Computed values

formula & space group & case & functional & result \\
\hline
InBi$_3$Te$_4$ & I4/mmm & (1 0 0) surface, 16.0 Å film & HSE & work function φ 3.89 eV \\
Rb$_3$NbSe$_3$Te & R3m & neutral niobium interstitial, 32-atom cell, from the pure elements & r²SCAN & formation enthalpy 2.34 eV \\